## HgP in R3̄m
r²SCAN+rVV10 results
density ρ: 8.35 g/cm³
cohesive energy (E_coh): 2.12 eV per atom

## BaCd₂O₃ in Imm2
r²SCAN results
density ρ: 7.08 g/cm³
signed distance to the hull of all other phases (positive above): 19 meV atom⁻¹
cohesive energy (E_coh): 3.87 eV per atom

## Ba₃Mn₂RuO₉ in Cm
r²SCAN+U results
density ρ: 6.24 g/cm³

## TaVGeC in P-3m1
r²SCAN results
density ρ: 10.12 g/cm³
signed distance to the hull of all other phases (positive above): 38 meV atom⁻¹
cohesive energy (E_coh): 6.54 eV per atom
density of states at the Fermi level: 0.49 per eV per atom

## Mg₃GaN in Pm3̄m
r²SCAN results
density ρ: 3.38 g/cm³
signed distance to the hull of all other phases (positive above): 91 meV atom⁻¹
cohesive energy (E_coh): 3.01 eV per atom
density of states at the Fermi level: 0.27 per eV per atom

## Ta₂ZnGa₂Al₃ in P4̄m2
r²SCAN results
density ρ: 8.71 g/cm³
signed distance to the hull of all other phases (positive above): 58 meV atom⁻¹
cohesive energy (E_coh): 4.49 eV per atom
density of states at the Fermi level: 0.23 per eV per atom

## Cu₂CdO₄ in I4₁/amd
r²SCAN+U results
density ρ: 5.90 g/cm³
signed distance to the hull of all other phases (positive above): 71 meV atom⁻¹

## ε-Mn₄N
r²SCAN results
density ρ: 6.19 g/cm³
signed distance to the hull of all other phases (positive above): -17 meV atom⁻¹
cohesive energy (E_coh): 3.85 eV per atom
density of states at the Fermi level: 0.44 per eV per atom
measured: density = 6.789 g/cm³ (X-ray density)

## 6H-Ba₄Ta₂O₉ in P6₃/m
r²SCAN results
density ρ: 6.59 g/cm³
cohesive energy (E_coh): 6.54 eV per atom

## La₂NF in R3̄m
r²SCAN results
density ρ: 7.04 g/cm³
signed distance to the hull of all other phases (positive above): 60 meV atom⁻¹
cohesive energy (E_coh): 5.66 eV per atom
density of states at the Fermi level: 0.31 per eV per atom

## LiZn₃Ga in P2₁/m
r²SCAN results
density ρ: 6.16 g/cm³
signed distance to the hull of all other phases (positive above): 50 meV atom⁻¹
cohesive energy (E_coh): 1.89 eV per atom
density of states at the Fermi level: 0.20 per eV per atom

## TiHg in P4/mmm
r²SCAN results
density ρ: 11.09 g/cm³
signed distance to the hull of all other phases (positive above): -29 meV atom⁻¹
cohesive energy (E_coh): 2.70 eV per atom
density of states at the Fermi level: 0.67 per eV per atom

## Ti5MoN6 in C2/m
r²SCAN results
density ρ: 6.07 g/cm³
signed distance to the hull of all other phases (positive above): 34 meV atom⁻¹
cohesive energy (E_coh): 6.49 eV per atom
density of states at the Fermi level: 0.44 per eV per atom

## Na₂Ge(OH)₆ in P3̄
r²SCAN results
density ρ: 2.76 g/cm³
signed distance to the hull of all other phases (positive above): -8 meV atom⁻¹
cohesive energy (E_coh): 3.90 eV per atom

## Al₄Bi₃As in P4̄3m
r²SCAN+rVV10 results
density ρ: 5.74 g/cm³
signed distance to the hull of all other phases (positive above): 62 meV atom⁻¹
cohesive energy (E_coh): 3.30 eV per atom

## Sc₂GeS in I4₁/amd
HSE results
density ρ: 4.17 g/cm³
signed distance to the hull of all other phases (positive above): 1 meV atom⁻¹

## BaAg₂Zn₃ in Cmcm
r²SCAN results
density ρ: 7.08 g/cm³
signed distance to the hull of all other phases (positive above): 34 meV atom⁻¹
cohesive energy (E_coh): 2.23 eV per atom
density of states at the Fermi level: 0.46 per eV per atom

## MnAl₂Si in P4₂nm
r²SCAN results
density ρ: 3.85 g/cm³
signed distance to the hull of all other phases (positive above): 132 meV atom⁻¹
cohesive energy (E_coh): 3.88 eV per atom

## K2GeAs2 in Ibam
r²SCAN results
density ρ: 3.23 g/cm³
signed distance to the hull of all other phases (positive above): -30 meV atom⁻¹
cohesive energy (E_coh): 2.78 eV per atom

## CdGa₄Sb₄S in R3m
r²SCAN+rVV10 results
density ρ: 5.44 g/cm³
signed distance to the hull of all other phases (positive above): 8 meV atom⁻¹
cohesive energy (E_coh): 3.09 eV per atom

## GeO₂ in P3̄1m
r²SCAN+U results
density ρ: 6.34 g/cm³
signed distance to the hull of all other phases (positive above): 125 meV atom⁻¹
measured: GeO2 (rutile, P42/mnm): density = 6.26 g/cm³ (X-ray)

## Ni₂GaS₃ in Cc
GGA-PBEsol results
density ρ: 4.71 g/cm³
signed distance to the hull of all other phases (positive above): 56 meV atom⁻¹
density of states at the Fermi level: 0.79 per eV per atom

## SrZnSnSe₄ in Ama2
r²SCAN results
density ρ: 4.87 g/cm³
signed distance to the hull of all other phases (positive above): 3 meV atom⁻¹
cohesive energy (E_coh): 3.48 eV per atom
measured: SrZnSnSe4 (orthorhombic): density = 5.009 g/cm³ (X-ray density)

## Sc5O6 in C2/m
r²SCAN results
density ρ: 4.19 g/cm³
signed distance to the hull of all other phases (positive above): 82 meV atom⁻¹
cohesive energy (E_coh): 6.81 eV per atom
density of states at the Fermi level: 0.36 per eV per atom

## InAsSe in P1̄
r²SCAN+rVV10 results
density ρ: 5.42 g/cm³
signed distance to the hull of all other phases (positive above): 36 meV atom⁻¹
cohesive energy (E_coh): 3.22 eV per atom

## CsPd₂Sb in Pmmn
r²SCAN results
density ρ: 6.55 g/cm³
signed distance to the hull of all other phases (positive above): -44 meV atom⁻¹
cohesive energy (E_coh): 3.35 eV per atom
density of states at the Fermi level: 0.46 per eV per atom

## Pd₈InGe₂ in Immm
r²SCAN results
density ρ: 10.77 g/cm³
signed distance to the hull of all other phases (positive above): 33 meV atom⁻¹
cohesive energy (E_coh): 4.37 eV per atom
density of states at the Fermi level: 0.31 per eV per atom

## LiCo₈O₁₆ in P1̄
r²SCAN+U+rVV10 results
density ρ: 4.92 g/cm³
signed distance to the hull of all other phases (positive above): 163 meV atom⁻¹

## In2V2O7 in C2/m
r²SCAN results
density ρ: 5.03 g/cm³
signed distance to the hull of all other phases (positive above): 16 meV atom⁻¹
cohesive energy (E_coh): 5.36 eV per atom

## YCoGa₂ in Cmmm
r²SCAN+rVV10 results
density ρ: 6.72 g/cm³
signed distance to the hull of all other phases (positive above): 39 meV atom⁻¹
cohesive energy (E_coh): 4.40 eV per atom
density of states at the Fermi level: 0.48 per eV per atom

## Y2Ge2O7 in P43212
r²SCAN results
density ρ: 5.02 g/cm³
signed distance to the hull of all other phases (positive above): 8 meV atom⁻¹
cohesive energy (E_coh): 6.11 eV per atom

## CdZn3Te4 in I-42m
r²SCAN results
density ρ: 5.65 g/cm³
signed distance to the hull of all other phases (positive above): 7 meV atom⁻¹
cohesive energy (E_coh): 2.38 eV per atom